DFT results

| compound | space group | functional | result |
|---|---|---|---|
| RbK5O3 | C2/m | r2SCAN+rVV10 shifted to the HSE06 gap | refractive index n (λ → ∞) 1.72; ε_inf 2.97; refractive index at 589 nm 1.98; birefringence Δn at long wavelengths 0.081; 589 nm birefringence 0.233; energy at which direct absorption first reaches 1 per micrometre 2.02 eV |
| La2PdRhO6 | C2/m | r2SCAN shifted to the HSE06 gap | refractive index n (λ → ∞) 2.73; ε_inf 7.43; refractive index at 589 nm 3.30; birefringence Δn at long wavelengths 0.373; 589 nm birefringence 1.117; energy at which direct absorption first reaches 1 per micrometre 1.81 eV |
| Sr11Os4O24 | C2/c | r2SCAN shifted to the HSE06 gap | refractive index n (λ → ∞) 2.43; ε_inf 5.93; refractive index at 589 nm 2.26; birefringence Δn at long wavelengths 0.066; 589 nm birefringence 0.277; energy at which direct absorption first reaches 1 per micrometre 1.35 eV |
| CsCeS2F | P21/m | r2SCAN+rVV10 shifted to the HSE06 gap | refractive index n (λ → ∞) 2.11; ε_inf 4.44; refractive index at 589 nm 2.31; birefringence Δn at long wavelengths 0.391; 589 nm birefringence 0.576; energy at which direct absorption first reaches 1 per micrometre 2.70 eV |
| Cs3PmTm2Te6 | C2/m | r2SCAN+rVV10 shifted to the HSE06 gap | refractive index n (λ → ∞) 2.47; ε_inf 6.11; refractive index at 589 nm 2.76; birefringence Δn at long wavelengths 0.112; 589 nm birefringence 0.209; energy at which direct absorption first reaches 1 per micrometre 2.79 eV |
| Pb3GaCl7 | C2/m | r2SCAN shifted to the HSE06 gap+SOC | refractive index n (λ → ∞) 2.14; ε_inf 4.59; refractive index at 589 nm 2.24; birefringence Δn at long wavelengths 0.094; 589 nm birefringence 0.121; V-number 15 |
| K2BaO2 | P-3m1 | r2SCAN+rVV10 shifted to the HSE06 gap | refractive index n (λ → ∞) 1.81; ε_inf 3.26; refractive index at 589 nm 1.85; birefringence Δn at long wavelengths 0.009; 589 nm birefringence 0.013; V-number 23 |
| Ra3MgNb2O9 | P-3m1 | r2SCAN shifted to the HSE06 gap | refractive index n (λ → ∞) 2.12; ε_inf 4.47; refractive index at 589 nm 2.17; birefringence Δn at long wavelengths 0.023; 589 nm birefringence 0.026; V-number 28 |
| LaAl2B28 | P1 | r2SCAN shifted to the HSE06 gap | refractive index n (λ → ∞) 3.75; ε_inf 14.1; refractive index at 589 nm 3.18; birefringence Δn at long wavelengths 0.703; 589 nm birefringence 0.437; energy at which direct absorption first reaches 1 per micrometre 0.48 eV |
| CsYMgSe3 | P21/m | r2SCAN+rVV10 shifted to the HSE06 gap | refractive index n (λ → ∞) 2.14; ε_inf 4.58; refractive index at 589 nm 2.25; birefringence Δn at long wavelengths 0.084; 589 nm birefringence 0.109; V-number 14 |
| B2CS | I-42d | r2SCAN shifted to the HSE06 gap | refractive index n (λ → ∞) 2.66; ε_inf 7.08; refractive index at 589 nm 2.74; birefringence Δn at long wavelengths 0.116; 589 nm birefringence 0.132; energy at which direct absorption first reaches 1 per micrometre 4.42 eV |
| La2ZnTi3O10 | I-4m2 | r2SCAN shifted to the HSE06 gap | refractive index n (λ → ∞) 2.19; ε_inf 4.81; refractive index at 589 nm 2.26; birefringence Δn at long wavelengths 0.012; 589 nm birefringence 0.006; V-number 25 |
| Ag2GaAlO4 | P-3m1 | r2SCAN shifted to the HSE06 gap | refractive index n (λ → ∞) 2.21; ε_inf 4.86; refractive index at 589 nm 2.29; birefringence Δn at long wavelengths 0.082; 589 nm birefringence 0.109; energy at which direct absorption first reaches 1 per micrometre 4.34 eV |
| Na2BaTiSe4 | I-42m | r2SCAN+rVV10 shifted to the HSE06 gap | refractive index n (λ → ∞) 2.28; ε_inf 5.20; refractive index at 589 nm 2.47; birefringence Δn at long wavelengths 0.010; 589 nm birefringence 0.007; energy at which direct absorption first reaches 1 per micrometre 2.70 eV |
| C15H9N | Fdd2 | r2SCAN+rVV10 shifted to the HSE06 gap | refractive index n (λ → ∞) 2.01; ε_inf 4.06; refractive index at 589 nm 2.18; birefringence Δn at long wavelengths 1.021; 589 nm birefringence 1.341; energy at which direct absorption first reaches 1 per micrometre 3.41 eV |
| Rb2CdP2O6 | R-3m | r2SCAN shifted to the HSE06 gap | refractive index n (λ → ∞) 1.70; ε_inf 2.91; refractive index at 589 nm 1.72; birefringence Δn at long wavelengths 0.001; 589 nm birefringence 0.006; V-number 51 |
| C14H19N7 | P-1 | r2SCAN+rVV10 shifted to the HSE06 gap | refractive index n (λ → ∞) 1.67; ε_inf 2.79; refractive index at 589 nm 1.70; birefringence Δn at long wavelengths 0.053; 589 nm birefringence 0.057; V-number 39 |
| C18H14ClP | P-1 | r2SCAN+rVV10 shifted to the HSE06 gap | refractive index n (λ → ∞) 1.85; ε_inf 3.42; refractive index at 589 nm 1.91; birefringence Δn at long wavelengths 0.142; 589 nm birefringence 0.162; V-number 19 |
| Rb4Ba2SnP4 | Cc | r2SCAN+rVV10 shifted to the HSE06 gap | refractive index n (λ → ∞) 2.52; ε_inf 6.37; refractive index at 589 nm 2.88; birefringence Δn at long wavelengths 0.068; 589 nm birefringence 0.080; energy at which direct absorption first reaches 1 per micrometre 1.59 eV |
| RaTcO3 | P63/mmc | r2SCAN shifted to the HSE06 gap | refractive index n (λ → ∞) 2.44; ε_inf 5.95; refractive index at 589 nm 2.63; birefringence Δn at long wavelengths 0.231; 589 nm birefringence 0.320; V-number 8.0 |
| ScNbNi2Sn2 | R3m | r2SCAN shifted to the HSE06 gap | refractive index n (λ → ∞) 4.46; ε_inf 19.9; refractive index at 589 nm 5.08; birefringence Δn at long wavelengths 0.018; 589 nm birefringence 0.573; energy at which direct absorption first reaches 1 per micrometre 1.35 eV |
| Bi3ScSe6 | P21/m | r2SCAN+rVV10 shifted to the HSE06 gap | refractive index n (λ → ∞) 3.67; ε_inf 13.5; refractive index at 589 nm 4.88; birefringence Δn at long wavelengths 0.224; 589 nm birefringence 0.654; energy at which direct absorption first reaches 1 per micrometre 1.45 eV |
| CuMgGe2O6 | C2/c | r2SCAN shifted to the HSE06 gap | refractive index n (λ → ∞) 1.78; ε_inf 3.16; refractive index at 589 nm 1.80; birefringence Δn at long wavelengths 0.047; 589 nm birefringence 0.051; V-number 45 |
| Rb2SeO3 | P321 | r2SCAN shifted to the HSE06 gap | refractive index n (λ → ∞) 1.64; ε_inf 2.68; refractive index at 589 nm 1.66; birefringence Δn at long wavelengths 0.085; 589 nm birefringence 0.091; V-number 42 |
| C26H12N4S2 | P-1 | r2SCAN+rVV10 shifted to the HSE06 gap | refractive index n (λ → ∞) 2.37; ε_inf 5.61; birefringence Δn at long wavelengths 0.996; 589 nm birefringence 2.994; energy at which direct absorption first reaches 1 per micrometre 1.04 eV; theoretical E_onset − Eg 0.03 eV |
| Tl(IO3)3 | R-3 | r2SCAN+rVV10 shifted to the HSE06 gap | refractive index n (λ → ∞) 2.10; ε_inf 4.42; refractive index at 589 nm 2.18; birefringence Δn at long wavelengths 0.100; 589 nm birefringence 0.124; V-number 19 |
| CsBCl4 | P42/nmc | r2SCAN+rVV10 shifted to the HSE06 gap | refractive index n (λ → ∞) 1.62; ε_inf 2.63; refractive index at 589 nm 1.64; birefringence Δn at long wavelengths 0.001; 589 nm birefringence 0.001; V-number 58 |
| Ca5MnCl12 | C2/m | r2SCAN+U+rVV10 shifted to the HSE06 gap | refractive index n (λ → ∞) 1.69; ε_inf 2.86; refractive index at 589 nm 1.71; birefringence Δn at long wavelengths 0.041; 589 nm birefringence 0.043; V-number 46 |
| RbPb | I41/acd | r2SCAN shifted to the HSE06 gap | refractive index n (λ → ∞) 3.47; ε_inf 12.1; refractive index at 589 nm 3.80; birefringence Δn at long wavelengths 0.041; 589 nm birefringence 0.226; energy at which direct absorption first reaches 1 per micrometre 1.17 eV |
| K2EuSi4O10F | P21/m | r2SCAN shifted to the HSE06 gap | refractive index n (λ → ∞) 1.50; ε_inf 2.24; refractive index at 589 nm 1.51; birefringence Δn at long wavelengths 0.033; 589 nm birefringence 0.035; V-number 82 |
| RbNaLiBr3 | C2/m | r2SCAN+rVV10 shifted to the HSE06 gap | refractive index n (λ → ∞) 1.66; ε_inf 2.74; refractive index at 589 nm 1.68; birefringence Δn at long wavelengths 0.014; 589 nm birefringence 0.015; V-number 38 |
| Ba5Sb8S17 | C2/c | r2SCAN+rVV10 shifted to the HSE06 gap | refractive index n (λ → ∞) 2.73; ε_inf 7.47; refractive index at 589 nm 3.07; birefringence Δn at long wavelengths 0.379; 589 nm birefringence 0.589; energy at which direct absorption first reaches 1 per micrometre 2.49 eV |